Simulation summary

formula & space group & system & functional & remark & result \\
\hline
KTcO3 (001) & P21/m, #11 & thickness t = 6.5 Å & BEEF-vdW & - & electron affinity (EA) 2.84 eV \\
Pt3Cu4 (11-20) & R3m, #160 & thickness t = 4.0 Å & PET-OMat-S (machine-learned potential) & - & surface energy 1.86 J/m2 \\
calcium hexafluorotitanate & C2/m, #12 & - & HISS & - & theoretical smallest valence-to-conduction band gap at the same k-point 8.177 eV \\
Li4CuNCl2 & Immm, #71 & - & EV93 & doubtful & directionally averaged hole effective mass (harmonic mean) 1.140 mₑ \\
ordered TaW0.5Mo0.5N2 & P2/m, #10 & vanadium substituting for Ta (site 2 of 2), 1-in-8 replacement & DFT-HSE06 & doubtful: the cells may differ in a second way, such as a distortion that only some of them made, so their differences needn't come from the stated change & near-Fermi-level density of states (DOS, window half-width ≈ 0.4 eV) 0.308 states/eV per atom \\
RuPtNi2Al2 & P4mm, #99 & - & DFT-r2SCAN & - & lattice parameter a 2.827 Å; c-axis length 9.471 Å; density ρ 10.25 g cm⁻³; mean NN distance 2.496 Å; shortest interatomic distance 2.414 Å \\
Nb2Rh9Zn & P4/mmm, #123 & neutral Rh-site vacancy (site 1 of 4), supercell size: 48 atoms, reference: pure elements & DFT-HSE06 & doubtful: it includes the strain energy of another functional's geometry & defect formation enthalpy ΔHf 2.46 eV \\
MnVP2O8F2 & P-1, #2 & - & DFT-r2SCAN & - & maximum local spin moment 3.423 Bohr magnetons \\
ordered Hg0.25Zn0.75S0.75Te0.25 & Cm, #8 & - & DFT-PBEsol & - & volume 22.6 Å^3/atom \\
Mg4ZrAg5 (110) & P4/mmm, #123 & thickness t = 6.8 Å & DFT (LDA) & doubtful: it includes the strain energy of another functional's geometry & surface energy 1.16 J/m2 \\
sodium hexafluorogallate & R-3, #148 & Pb substituting for Ga, 1-in-4 replacement & PET-OMat-S (machine-learned potential) & - & ΔE_sub 3.35 eV \\
rutile VO2 & P42/mnm & - & r²SCAN+rVV10 & - & near-Fermi-level density of states (DOS, window half-width ≈ 0.4 eV) 0.459 states/eV per atom; spin polarization P close to the Fermi level 99.54 %; maximum local spin moment 0.954 Bohr magnetons \\